Computed values

We ran PBEsol on HSE06 geometries on substitutional Na on the Ga site in monoclinic Ga$_2$O$_3$ (charge -1, spin 1/2, on the Ga site with 6 O at a mean 2.00 Å, about C1 symmetry, nucleus: Ga with 4 O at 1.83 to 1.85 Å, 3.16 Å from the atom with the most spin) and found that its ⁶⁹Ga quadrupole coupling constant is 12.9 MHz and its ∫(ρ↑ − ρ↓) dV over the atom's Voronoi cell is -0.002 electrons.